## TiWAl6 (P4/mmm), neutral interstitial C (C_i), 32-atom supercell, elemental reference states
GGA-PBE results
energy of formation: 1.23 eV

## 6R-TaS2 (R3m), neutral Ta vacancy (site 1 of 2), 24-atom cell, S-rich
rVV10 results
energy of formation: 0.78 eV